Simulation summary

N substituting for O in Na3SbO3 [I-43m] (1 in 12) was studied in PBEsol, where its lattice parameter a equals 9.552 Å, its avg. dopant–NN distance equals 1.960 Å and its relative change in volume per atom equals 1.416 %. Within PET-MAD-S 1.6+D3(BJ) (machine-learned potential), an isolated sheet of ordered Al0.25In0.75Se [P1] (1 monolayer) is found to have a cleavage energy of 0.3 J m⁻². Within PBEsol, the (11-20) surface of InScO3 [P3m1] (6.7 Å film) is found to have an E_surf of 1.4 J m⁻². A (11-20) slab of hR6-calcium disilicide (t_film = 5.8 Å) was studied in PBE+D3, where its electron work function equals 3.8 eV. A (11-20) slab of ordered Cd0.5Mg0.5S0.5Se0.5 [P3m1] (t_film = 4.2 Å) was studied in PBEsol, where its ionization energy equals 6.4 eV. A (10-10) slab of PbCdSSe [P63mc] (t_film = 7.1 Å) was studied in r2SCAN, where its mean nearest-neighbour distance equals 2.640 Å, its distance between the top and bottom atomic planes of the slab equals 8.046 Å and its shortest interatomic distance d_min equals 2.508 Å. An isolated sheet of ordered Sb2S0.5SeTe1.5 was studied in PBEsol (remark: doubtful), where its EA equals 4.7 eV. Within HSE06@PBE, an isolated sheet of ordered Hf0.5Zr0.5S2 [C2/m] (1 monolayer) is found to have a calculated bandgap energy of 2.0 eV. Within BLYP, a (010) slab of Ru2Pt [Immm] (t_film = 5.7 Å) (remark: doubtful: it includes the strain energy of another functional's geometry) is found to have an E_surf of 2.2 J m⁻². Within optB88-vdW, ordered BiScS1.5Te1.5 [Cm] is found to have a ΔEf of -1.0 eV per atom. Ga3PAs2 [P3m1] was studied in PBEsol, where its volume equals 22 A^3/atom. A (100) slab of NiCuAl2 [Imm2] (t_film = 6.9 Å) was studied in PBE (remark: doubtful: it includes the strain energy of another functional's geometry), where its E_surf equals 1.4 J m⁻².